Relaxed structures from a DFT study of the gas-phase oxidative addition RhCp + CH3OH → RhH(CH3O)Cp

They can include metastable forms and fragments. Learned potentials proposed many of the starting structures.

A free molecule (6 C, 9 H, 1 O and 1 Rh atoms, singlet), relaxed in ωB97X-D3(BJ):
17
pbc="F F F"
Rh -0.038 -0.096 0.231
C -1.804 1.182 2.24
H -2.612 1.936 2.29
H -2.214 0.215 2.58
H -1.012 1.483 2.949
O -1.317 1.118 0.919
C -0.016 -0.255 -2.055
H -0.873 -0.043 -2.695
C 0.979 0.643 -1.682
H 1.049 1.69 -1.972
C 1.855 -0.032 -0.732
H 2.734 0.406 -0.261
C 1.443 -1.392 -0.63
H 1.917 -2.167 -0.031
C 0.222 -1.507 -1.349
H -0.387 -2.407 -1.434
H 0.076 -0.774 1.632
